S₃SeSn₂ (C2/m) by rev-vdW-DF2 -> V/N 24.4 Å³ per atom